Calculations on a Cr_Si center in 4H-carborundum (4H polytype, charge 0, spin 1, on the quasi-cubic site of Si, about C3v symmetry, nucleus: Si with 4 C at 1.88 to 1.89 Å, 5.07 Å from the atom with the most spin) with HSE06 yield a local spin population from Voronoi analysis of 0.000 electrons. Calculations on the reaction MoOCl4 → MoOCl3* + Cl* at a full inhibitor layer of acetylacetone (enol) (bound by Hacac → C5H7O2* + ½ H2; 3.3 per nm²) on clean molybdenum (110) surface (1.54 nm² supercell, gas pressure 10 Pa) with transition-state theory on r2SCAN+rVV10 (remark: not checked against measurements; a product has no bond to the surface, and might desorb; an unconfirmed saddle; each molecule is taken to wait as the bound ion; with estimated vibrations) yield a log10 of the reverse rate constant in s⁻¹ at 400 °C of 7.6. Calculations on the gas-phase reaction Si2Cl6 + NH3 → SiCl3(NH2) + SiHCl3 with PBE0-D3(BJ) (remark: not checked against measurements) yield an enthalpy of reaction at 298 K of -59.9 kJ mol⁻¹ and a ΔS_rxn at 298 K and 1 bar of 35 J/(mol K). With r2SCAN+rVV10 with HSE06 band edges, we obtain for a Cd_Ge center in α-germanium(II) telluride (optimal growth conditions for doping, Cd at -0.95 eV and Ge at 0 eV on a chemical-potential scale where the pure elements are 0) (remark: not checked against measurements) a charge-state 0 formation energy (E_F at the VB maximum) of 0.35 eV and a formation energy for E_F in the middle of the band gap of 0.35 eV. With PBEsol ΔSCF on HSE06 geometries, we obtain for an N atom (bonded to 3 Si at 1.63 to 1.80 Å; 3.8 Å from the defect's centre; 4.1 Å into the amorphous Si3N4 from the interface at the Ga face (0001) of GaN) at an N vacancy (charge -1; 5.5 Å into the amorphous Si3N4 from the interface at the Ga face (0001) of GaN) in a stack of Si₃N₄ on polar-face GaN (remark: atoms' shifts narrowly missed their lab check; one small model of the interface; includes a wider rearrangement of the stack; atoms move off their sites; a bond of the stack has broken; includes this model's interface dipole) a N 1s core-level shift relative to the mean binding energy inside defect-free GaN of -1.09 eV, a N 1s initial-state shift with respect to the average binding energy in the interior of the GaN without the defect of -2.01 eV and a N 1s CLS, final-state term (zero at the mean line inside defect-free GaN) of 0.92 eV. With PBEsol + dilute-defect thermodynamics, we obtain for Ru2Si in Pnma (0.2 at.% excess Ru) (remark: the same calculation in r2SCAN missed its lab check on diffusion in compounds; a lower path may exist) an effective activation energy for diffusion along a via the Ru antisite-vacancy pair at 300 °C (formation + migration) of 5.44 eV, an effective activation energy for diffusion along a via the Si antisite-vacancy pair at 300 °C (formation + migration) of 5.46 eV, an effective activation energy for divacancy-mediated diffusion along the a axis at 300 °C (formation + migration) of 5.47 eV, an effective activation energy for Ru interstitial-mediated diffusion along the a axis at 300 °C (formation + migration) of 4.72 eV and an effective activation energy for Si interstitial-mediated diffusion along the a axis at 300 °C (formation + migration) of 4.81 eV. Calculations on a surface F atom (bonded to Hf; level with the surface's top heavy atom) of amorphous HfO₂ surface at a coverage of 6.7 F atoms per nm² with PBEsol ΔSCF on r2SCAN+rVV10 geometries (remark: its lab check passed, but had no case like this; one small patch, and a learned potential made the glass; the surface is metastable, as it has a lower form) yield a F 1s BE (vs. E_vac, one-point calibration to experiment) of 690.52 eV. With HSE06, we obtain for a Si_N center in aluminium nitride (q = +2, S = 3/2, approximately C_3v symmetry) (remark: such values missed their lab check; not corrected for spin contamination; values under 150 MHz may be the supercell's) an electron spin dipole-dipole part of the fine-structure parameter D of -76 MHz and a magnitude of the transverse zero-field splitting from dipolar spin-spin coupling alone of 0.00 MHz.